DFT results

crystal, symmetry, case, theory, remark, result
one V atom on free-standing 1L 1H-MoS2 with a 21.8°-misoriented 5-7 tilt boundary with S-S bonds, -, "initial adsorption site, periodic layer of 120 atoms per supercell", HSE06+rVV10 on r²SCAN+rVV10 geometries, "the cell has a second, opposite boundary", highest filled level relative to the vacuum (on the atom's side) -5.72 eV; lowest empty level relative to the vacuum (on the atom's side) -5.34 eV
NiAl, Pm-3m, "vacancy-assisted Rh migration, substitutional on the Ni site, paired with V_Ni", RPBE on r²SCAN geometries, not checked against measurements, solute-vacancy binding energy (positive if they attract) 0.02 eV
"lanthanum-doped AlN, hexagonal BN-like polymorph with planarity enforced, 25% cation-site doping", -, "fully relaxed Al36La12N48 supercell, one special quasi-random structure", DFT-r2SCAN, not checked against measurements, energy relative to the wurtzite phase 320.2 meV per formula unit
Ge(110) surface with all other surface sites capped by H, -, "reaction Br* + H* → HBr(g) (recombinative desorption) at two bonded surface atoms (Ge-Br and Ge-H), lateral cell area of 1.36 nm²", transition-state theory on r²SCAN+rVV10, this method missed its lab check on barriers; the products lie above the transition state, log10 of the rate constant of crossing the barrier in s⁻¹ (300 °C) -4.1; log10 of the rate constant of crossing the barrier in s⁻¹ (400 °C) -1.5; log10 of the rate constant of crossing the barrier in s⁻¹ (500 °C) 0.4
"aqueous conversion of [Ru(NH3)(OH)4(H2O)] (octahedral, triplet) to [Ru(NH3)(OH)4(H2O)] (octahedral, singlet)", -, -, PBE0-D3(BJ)/SMD//B3LYP-D4 with no outer waters, not checked against measurements, standard Gibbs energy change at 25 °C 29.2 kJ/mol
low-density amorphous InGaZnO4 (5.24 g/cm³), -, "O atom (neighbours Ga at 1.89 Å (which has 4 O), In at 2.12 Å (3 O), In at 2.15 Å (5 O); 3.39 Å from the defect) at an O vacancy (charge 0; the missing O was bonded to 2 In and 2 Zn; nearest metals In at 1.5 Å, Zn at 2.3 Å, In at 2.3 Å, Zn at 3.3 Å and Ga at 3.4 Å)", r²SCAN with a full core hole, such values missed their lab check; a learned potential made the glass, shift of the onset of the O K-edge absorption (relative to the same atom without the defect) -0.61 eV; shift of the centroid of the O K-edge absorption (relative to the same atom without the defect) -0.27 eV
"GaCl3 adsorbed on Si0.5Ge0.5(100)-(2×1), with one H on each dimer atom", -, "coverage 0.82 per nm², intact", RPBE-D3//r²SCAN+rVV10, "not checked against measurements; one random arrangement of the alloy; counts from the monomer, though the vapour can be largely dimers; at best metastable, as a reacted form is lower in r2SCAN+rVV10", adsorption energy (negative if bound) -0.66 eV
tBuCOOH adsorbed on amorphous Si3N4 with 4.3 NH2 and 4.3 NH per nm², -, "coverage 0.86 per nm², intact", r²SCAN+rVV10, "not checked against measurements; one small patch, and a learned potential made the glass; the surface is metastable, as it has a lower form", adsorption energy (negative if bound) -1.08 eV
reaction Ru(tmm)(CO)2* → Ru(tmm)(CO)* + CO* on Ru/Si-terminated CsCl-type RuSi(110), -, tmm: trimethylenemethane, r²SCAN+rVV10//rev-vdW-DF2, this method puts whole depositions too far uphill, reaction energy (each species adsorbed separately) -0.41 eV
isolated Al atom on TiN(111) capped with a complete layer of O on the lattice sites of the next N layer, -, not reacted with the substrate, RPBE, the same calculation in r2SCAN+rVV10 missed its lab check; an idealized termination, binding energy against the free atom (positive if bound) 3.01 eV
gas-phase reaction CoCl2(PMe3) → CoCl2 + PMe3, -, -, PBE0-D3(BJ), this method missed its lab check; a ground state's spin is unsure, bond dissociation enthalpy at 298 K 131.7 kJ/mol; reaction entropy at 298 K and 1 bar 127 J/(mol K)
bare Ru(0001), -, "reaction BuCHCH2 → C6H11* + H* (by C-H scission; BuCHCH2 = 1-hexene), 1.01 nm² cell", r²SCAN+rVV10, -, C-H distance at the transition state (a bond that the reaction breaks) 1.55 Å; lower bound on the transition state's imaginary frequency 837 cm-1; zero-point correction to the transition-state energy (relative to the separated reactants) -0.25 eV
formation of iPr-amd* and SiCl2* from SiCl2N(C(CH3)(NCH(CH3)2))(CH(CH3)2)* on the CoSi2(111) surface terminated by Si atoms, -, "iPr-amd: N,N'-diisopropylacetamidinate", harmonic transition-state theory on rev-vdW-DF2, this method missed its lab check on barriers, "log10 of the forward rate constant in s⁻¹ (200 °C) 2.4; log10 of the forward rate constant in s⁻¹ (300 °C) 4.2; log10 of the forward rate constant in s⁻¹ (400 °C) 5.4; log10 of the backward rate constant in s⁻¹ (300 °C, per site at unit coverages) 3.9"
AlN(10-10) surface with each top-layer Al capped by one NH2 and each top-layer N by one H, -, "band of the bend of NH bonded to three Al (the higher in wavenumber of 2 such; one mode per cell) at the reacting site before the step N-H* + Hf(NEtMe)4 → N-Hf(NEtMe)3* + HNEtMe, A_cell = 0.9 nm²", r²SCAN+rVV10, not checked against measurements, "infrared intensity (per cell, field normal to the surface) 0.1 km/mol"
InAs, -, "Li_In defect, q = -2, defect density 1×10²⁰ cm⁻³, without phonon-carrier scattering", HSE06 (partly with r²SCAN force constants) + T-matrix and Boltzmann transport, the same calculation in r2SCAN missed its lab check on dopants that give free carriers; the defect's scattering is probably a little low; the change in the bonds probably reaches beyond the atoms calculated, reduction of the lattice thermal conductivity at 300 K 49 %; added thermal resistivity at 300 K 35 m K/kW
dissociation of adsorbed CH3C(O)N into adsorbed CH3CN and O on Cu(111), -, -, harmonic transition-state theory on r²SCAN+rVV10//rev-vdW-DF2, the same calculation in rev-vdW-DF2 missed its lab check on barriers, "log10 of the forward rate constant in s⁻¹ (200 °C) 1.2; log10 of the forward rate constant in s⁻¹ (300 °C) 3.3; log10 of the forward rate constant in s⁻¹ (400 °C) 4.8; log10 of the backward rate constant in s⁻¹ (300 °C, per site at unit coverages) 9.4"